First-principles data

Formula	Symmetry	Theory	Result
Y2InN3	P-3m1	DFT (PBEsol)	theoretical smallest direct gap 1.915 eV
PbHfO3	P4mm	SevenNet-0 (machine-learned potential)	relative energy E_rel (reference: Pm-3m structure) -25.89 meV atom⁻¹